DFT results

* V9Te8 (P1): MACE-MPA-0 (machine-learned potential) volume per atom 21.1 A^3/atom
* tetragonal HfTiPt9In (I4/mmm): r2SCAN+rVV10 (remark: doubtful: it includes the strain energy of another functional's geometry) heat of formation -0.88 eV atom⁻¹
* hexagonal Y2CN2O2 (P6_3/mmc), B dopant on a C site (B_C), 1 in every 6 substituted: r2SCAN meta-GGA a 3.706 Å, c lattice constant 16.43 Å, average distance from the impurity site to the 2 nearest atoms 1.329 Å, relative change in mean atomic volume 0.327 %
* hexagonal CaRu6P4 (P-6m2), Se dopant on a P site (Se_P) (9-fold site), 1 in every 12 substituted: optB88-vdW (remark: doubtful: it includes the strain energy of another functional's geometry) energy of substitution 2.53 eV